Simulation summary

Crystal, Symmetry, Functional, Remark, Heat of formation [eV/atom]
AuHf2Ni2, P4/mbm, r2SCAN meta-GGA, -, -0.61
AuLaZn2, Cmcm, HSE06 hybrid DFT, doubtful: it includes the strain energy of another functional's geometry, -0.56